First-principles data

1. monoclinic HfO2 (P21/c), Sn on Hf's site next to a vacancy of O, charge +1, spin 1/2, on the O site with 3 Hf at a mean 2.08 Å, about C1 symmetry, nucleus: O with 3 Hf at 2.12 to 2.23 Å and 1 Sn at 2.27 Å, 2.27 Å from the atom with the most spin: HSE06 (remark: this charge is never the stable one) ¹⁷O isotropic hyperfine coupling constant -38.4 MHz, uniaxial hyperfine constant b of the oxygen-17 nucleus (A∥ = a + 2b) -6.91 MHz, nuclear quadrupole coupling constant of ¹⁷O -1.96 MHz, asymmetry parameter η 0.28, spin density integrated over the atom's Voronoi cell 0.053 electrons, net s-electron spin within the atom's projector augmented-wave sphere 0.004 electrons
2. a-Ga-Zn-O (cation ratio Ga:Zn = 2:1), Ga atom (bonded to 4 O; 3.25 Å from the defect) at interstitial H (charge -1; as H on metal; nearest metals Ga at 1.7 Å, Ga at 1.8 Å, Ga at 3.2 Å, Ga at 3.3 Å and Ga at 3.6 Å): LAK on r2SCAN geometries (remark: such values missed their lab check; a learned potential made the glass; usually not the lowest form at this charge; includes a lasting rearrangement of the glass) nuclear quadrupole coupling constant C_Q of ⁷¹Ga 23.7 MHz